| Formula | Space group | Method | Remark | Highest zone-centre mode frequency (LO/TO splitting included) [cm⁻¹] |
|---|---|---|---|---|
| Ti<sub>2</sub>AlC MAX phase | P6<sub>3</sub>/mmc | vdW-DF3-opt2 | the same as without the splitting, since it is a metal in vdW-DF3-opt2 | 652 |